ZnO; PBEsol; lowest optical phonon at the zone centre (negative if imaginary) 87.62 cm⁻¹